| Compound | Symmetry | Functional | ΔE_f [eV per atom] |
|---|---|---|---|
| lanthanum tetraboride | No. 127 | DFT (r2SCAN) | -0.62 |
| half-Heusler ZrCoSb | F-43m | OFR2 | -0.81 |